{"compound": "chlorine substituting for oxygen in amorphous InGaZnO4 with a low density of 4.75 g/cm³", "system": "at an O site originally bonded to Ga at 1.82 Å, In at 2.06 Å, In at 2.11 Å, Fermi level at the conduction band minimum, against ½Cl2 and ½O2", "method": "HSE06 (relaxed in HSE06)", "remark": "a learned potential made the glass; not checked against measurements; one site in one model; a lower form of another sort isn't counted", "formation energy (charge +1) [eV]": 2.25}
{"compound": "atomic C adsorbed on Ir(111) precovered with 3.9 CO per nm²", "system": "1.03 nm² cell", "method": "RPBE//rev-vdW-DF2", "remark": "the same calculation in rev-vdW-DF2 missed its lab check on clean surfaces", "formation energy (against CH4(g) and H2(g)) [eV]": 1.98, "change in adsorption energy from the clean surface (positive if weaker) [eV]": 0.24}
{"compound": "RhCl(PF3) on Rh(111) with 6.0 preadsorbed O atoms per nm²", "system": "1.01 nm² cell", "method": "RPBE//rev-vdW-DF2", "remark": "the same calculation in rev-vdW-DF2 missed its lab check on clean surfaces", "formation energy (against Rh(s), HCl(g), HF(g), PH3(g) and H2(g)) [eV]": -1.02, "change in adsorption energy from the clean surface (positive if weaker) [eV]": 0.83}
{"compound": "AlHCl adsorbed on Ru(0001)", "method": "RPBE//rev-vdW-DF2", "remark": "the same calculation in rev-vdW-DF2 missed its lab check", "formation energy (against Al(s) and HCl(g)) [eV]": -2.71}